compound & system & functional & remark & result \\
\hline
clean alpha-Al$_2$O$_3$ (0001) & ordered monolayer of the sulfonic acid C6H6O3S (R-SO3H → RSO3* + H*, R = phenyl, H* on a surface anion), grafting density 2.56 molecules/nm², 1 per simulation cell & r2SCAN+rVV10 on rev-vdW-DF2 geometries & not checked against measurements & SAM formation energy per molecule vs the unfunctionalized surface and gas-phase precursor (negative if exothermic) -3.44 eV \\
clean Cu(111) & ordered monolayer of the carboxylic acid C9H18O2 (R-COOH → RCOO* + ½ H2, R = octyl), grafting density 4.55 molecules/nm², 1 per simulation cell & optB88-vdW on rev-vdW-DF2 geometries & not checked against measurements & SAM formation energy per molecule vs the unfunctionalized surface and gas-phase precursor (negative if exothermic) -1.60 eV \\
bare Ru(0001) & ordered monolayer of the alcohol C4H10O (R-OH → RO* + ½ H2, R = butyl), 3.97 molecules per nm², 1 per cell & rev-vdW-DF2 & not checked against measurements & SAM formation energy per molecule vs the unfunctionalized surface and gas-phase precursor (negative if exothermic) -1.05 eV; area-normalised energy of reaction between the uncoated substrate and the vapour (negative when exothermic) -4.2 eV/nm²; work function Φ of the uncoated substrate 5.36 eV \\
bare (001)-oriented monoclinic HfO$_2$ surface & ordered monolayer of the carboxylic acid C13H26O2 (R-COOH → RCOO* + H*, R = dodecyl, H* on a surface anion), grafting density 3.79 molecules/nm², 1 per simulation cell & r2SCAN+rVV10 on rev-vdW-DF2 geometries & not checked against measurements; includes a rearrangement of the surface & SAM formation energy per molecule vs the unfunctionalized surface and gas-phase precursor (negative if exothermic) -3.64 eV \\